compound, symmetry, system, functional, remark, isotropic component of the aluminum-27 hyperfine interaction [MHz], axial hyperfine coupling constant b of ²⁷Al with A∥ = a + 2b [MHz]
w-aluminum nitride, -, "N self-interstitial (N_i), charge -2, spin 1/2, about Cs symmetry, nucleus: Al with 4 N at 1.77 to 1.90 Å, 3.1 Å from the atom with the most spin", PBEsol on HSE06 geometries, this charge is never the stable one; the isotropic part lacks core polarization, -8.58, 1.29
alpha-aluminum oxide, -, "Cu substitutional on Al (Cu_Al), charge +1, spin 1/2, about C1 symmetry, nucleus: Al with 6 O at 1.84 to 1.96 Å, 2.81 Å from the atom with the most spin", hybrid DFT (HSE06), the isotropic part lacks core polarization, -7.58, 0.53
beta-silicon nitride, -, "Al substitutional on Si neighboring a N monovacancy (Al_Si–V_N), charge -1, spin 1/2, on the N site with 3 Si at a mean 1.73 Å, about Cs symmetry, nucleus: Al with 3 N at 1.87 to 1.89 Å, part of the defect, 2.72 Å from the atom with the most spin", PBEsol on HSE06 geometries, the isotropic part lacks core polarization, -20.7, 6.20
tetragonal STO, -, "Al substitutional on Ti (Al_Ti), charge +1, spin 1, about C1 symmetry, nucleus: Al with 6 O at 1.87 to 1.94 Å, part of the defect, 1.94 Å from the atom with the most spin", hybrid DFT (HSE06), some of the distortion may be the host's own; the isotropic part lacks core polarization, -18.2, -0.32
beta-Ga2O3, C2/m, "Al on Ga's site next to interstitial O, charge +1, spin 1/2, on the Ga site with 6 O at a mean 2.00 Å, about C1 symmetry, nucleus: Al with 6 O at 1.84 to 1.98 Å, part of the defect, 1.91 Å from the atom with the most spin", PBEsol on HSE06 geometries, the isotropic part lacks core polarization, -3.90, 1.47
bixbyite indium(III) oxide, -, "Al substitutional on In (Al_In), charge +1, spin 1/2, on the In site with 6 O at a mean 2.19 Å, about C2 symmetry, nucleus: Al with 6 O at 1.93 to 2.00 Å, part of the defect, 1.93 Å from the atom with the most spin", DD-PBE0 on HSE06 geometries, the isotropic part lacks core polarization, -30.2, -0.55